{"compound": "In2SnSe", "space_group": "I-42d", "method": "HSE06", "calculated bandgap energy [eV]": 0.1}
{"compound": "Sr2Mg3Zn4Al", "space_group": "P-4m2", "method": "r2SCAN", "calculated bandgap energy [eV]": 0.0}
{"compound": "Ca2RuF8", "space_group": "C2/m", "method": "r2SCAN", "calculated bandgap energy [eV]": 1.0}
{"compound": "YNbON2", "space_group": "Pmc2_1", "method": "HSE06", "calculated bandgap energy [eV]": 3.2}